| Formula | Case | Theory | Remark | Isotropic ¹⁷O hyperfine coupling a [MHz] | Axial ¹⁷O hyperfine coupling b (A∥ = a + 2b) [MHz] |
|---|---|---|---|---|---|
| baddeleyite-type hafnium(IV) oxide | Cu$_{\mathrm{i}}$-Si$_{\mathrm{Hf}}$ pair, charge 0, spin 1/2, about C1 symmetry, nucleus: O with 3 Hf at 2.04 to 2.21 Å and 1 Cu at 2.22 Å, 2.22 Å from the atom with the most spin | r2SCAN on HSE06 geometries | in a test radical the isotropic part was over 25% off the all-electron value | -30.7 | -4.50 |